Calculated properties

* orthorhombic CsAlBi4 (Pnma, #62): r²SCAN+rVV10 ρ 7.18 g/cm³, energy relative to competing phases -29 meV per atom, cohesive energy 2.68 eV atom⁻¹
* Tm2W3O12 (Pba2): r²SCANh electronic part of the relative permittivity (ε_el) 3.03
* trigonal CaTa2O6 (P-31m, #162): HSE06 calculated VBM–CBM gap 5.8 eV; vs measured: CaTa2O6 (phase not stated): band gap 4.0 eV
* SrCaN4 (I41/amd): r²SCAN E_f -0.6 eV atom⁻¹
* rhombohedral InMoO3 (R-3, #148), temperature: 300: Boltzmann equation in r²SCAN+U (remark: without scattering by spins) r2SCAN+U direction-averaged lattice thermal conductivity κ_L at 300 K 15.7 W/mK, smallest principal value of the lattice thermal conductivity tensor at 300 K from the Boltzmann transport equation with r²SCAN+U 14.85 W/mK, ratio of κ_ph along the most conductive direction to that along the least conductive (300 K, Boltzmann equation, r²SCAN+U) 1.18
* monoclinic AuInSiTe4 (C2, #5): r²SCAN+rVV10 lattice contribution to the thermal conductivity at 300 K, maximized over direction (Boltzmann equation, r2SCAN functional) 1.67 W/mK
* LaCuSiO (P4/nmm): a learned potential, on a structure that the potential relaxed and DFT didn't volume of the MLFF-optimized structure without DFT optimization 17.37 Å³ per atom, formation energy from a machine-learning potential on its own relaxed structure without DFT relaxation -1.674 eV atom⁻¹, MLP-predicted formation energy with respect to competing phases for a structure relaxed by the MLP only, without DFT 192 meV per atom
* Lu2O3 (Amm2): PBE0 calculated VBM–CBM gap 5.3 eV; vs measured: Lu2O3 (cubic, Ia-3): band gap 5.8 eV
* hexagonal TiReGe (P-62m, #189): r²SCAN volume 15 Å³ per atom
* rhombohedral Si2AsP (R3m, #160): r²SCAN+rVV10 shear modulus 30 GPa, tensile modulus 72 GPa
* tetragonal Tl3InTe4 (I-42m, #121), temperature: 600, bands: hse06: Boltzmann transport with scattering in proportion to the density of states (r²SCAN's bands fitted to HSE06's, with spin-orbit coupling) undoped Seebeck coefficient at 600 K (scattering rate proportional to the DOS) -141 μV/K
* TiV2N3 (R-3m): r²SCAN (remark: the magnetic order is undecided) site magnetic moment (max.) 0.21 μ_B, magnetization 0.00 T, magnitude of the spin polarization at the Fermi level 0.00 %, ferromagnetic stabilization energy relative to the lowest competing magnetic order -3 meV per magnetic atom
* monoclinic ZnTiN2 (Cm, #8): r²SCANh volume 11 Å³ per atom
* hexagonal Zr3B4S (P63/mmc, #194): r²SCAN electrical resistivity at 300 K 11 μΩ·cm
* monoclinic Cu9Sc5Se12 (Cm, #8), temperature: 300, bands: hse06, carriers: electrons, doping: 19: strained cells' stresses (r²SCAN+rVV10) longitudinal elastic constant supplied to AMSET 120 GPa
* monoclinic Sr2PH (P21/c, #14): r²SCAN+rVV10 E_f -1.1 eV atom⁻¹
* rhombohedral LiAgSe (R-3m, #166): r²SCAN+D4 shear modulus 15 GPa, tensile modulus 42 GPa
* tetragonal Sr2AgInAs2H2 (P-4m2, #115): HSE06 calculated direct band gap 0.92 eV
* AgCd (Pm-3m): r²SCAN+rVV10 magnetic moment per atom 0.0 μB per atom
* zinc-blende GaN (F-43m, #216), temperature: 300, bands: hse06, carriers: holes, doping: 19: phonons at Γ and the response to a field (r²SCAN) low-frequency dielectric constant used as input to AMSET 9.9, effective POP energy 91 meV
* rhombohedral LiCuO2 (R-3m, #166): r²SCAN+U volume 9 Å³ per atom
* pyrite-type ZnSe2 (Pa-3, #205): HSE06 calculated direct band gap 1.93 eV
* orthorhombic InSbSe (Pnma, #62): r²SCAN+rVV10 magnetic moment per atom 0.0 μB per atom
* monoclinic Pb2P3O10 (Cm, #8): r²SCAN+rVV10 ρ 5.69 g/cm³, energy relative to competing phases 58 meV per atom, cohesive energy 5.10 eV atom⁻¹, DOS(E_F) 0.31 per eV per atom